Simulation summary

Crystal; Case; Method; Length of the newly formed Ga–Cl bond in the product [Å]
pristine GaAs(110); "etch step *GaCl + HCl(g) → *GaCl-Cl + H (on 1 As), where Cl is shared with Ga (HCl splitting its H-Cl bond; once the site has reacted with 1 HCl), 1.35 nm² cell"; r2SCAN+rVV10; 2.34